MgPb2Se3 in P-3m1, (10-10) surface, 3.6 Å film by r²SCAN => VBM depth below vacuum 4.86 eV
BeZnGe<sub>2</sub>As<sub>4</sub>(100) in No. 82, 13.8 Å thick by GGA-PBEsol => VBM depth below vacuum 5.09 eV
In<sub>2</sub>HfO<sub>5</sub>, (001)-oriented slab, ≈11-Å-thick layer, indices in the ordered crystal's lattice basis by vdW-DF => VBM depth below vacuum 6.22 eV
Cs<sub>3</sub>BAs<sub>2</sub>(110) in No. 15, 13.5 Å thick by r²SCAN => VBM depth below vacuum 2.57 eV
HgTl<sub>4</sub>S<sub>2</sub>(100) in No. 2, 7.8 Å thick by vdW-DF-C09 => VBM depth below vacuum 4.33 eV
InP(001) in No. 136, 14.6 Å thick by r²SCAN => VBM depth below vacuum 5.33 eV; vs observed: InP (F-43m): ionisation energy 5.75 eV
NaInSi<sub>2</sub>O<sub>6</sub> clinopyroxene(001), 5.1 Å thick by GGA-PBEsol => VBM depth below vacuum 6.02 eV
Sb4S2SeTe3 in Cm, sheet, 1 layer by vdW-DF-C09 (remark: doubtful) => VBM depth below vacuum 6.04 eV
CdInPSe in R3m, (11-20) surface, 10.5 Å film by DFT-LDA => VBM depth below vacuum 5.62 eV
FeC<sub>6</sub>Sn<sub>2</sub>N<sub>6</sub> in No. 147, 2D sheet, layer count 1 by rVV10 => VBM depth below vacuum 5.26 eV
ZrSe<sub>2</sub>Br<sub>2</sub> in No. 2, 2D sheet, thickness of 2 layers by DFT-LDA => VBM depth below vacuum 5.97 eV
ScSbTe(001) in No. 62, 14.5 Å thick by GGA-PBEsol => VBM depth below vacuum 4.21 eV